DFT results

formula & system & method & remark & C_Q(⁶⁷Zn) [MHz] \\
\hline
reduced-density amorphous InGaZnO₄ (ρ = 5.24 g cm⁻³) & Zn atom (bonded to 4 O; 3.47 Å from the defect) at interstitial H (charge -1; as H on metal; nearest metals Zn at 1.7 Å, Zn at 1.8 Å, Zn at 3.5 Å, Ga at 3.6 Å and In at 3.7 Å) & HSE06 on r²SCAN geometries & such values missed their lab check; a learned potential made the glass; usually not the lowest form at this charge; includes a lasting rearrangement of the glass; the sign means little, as η is near 1 & 28.4 \\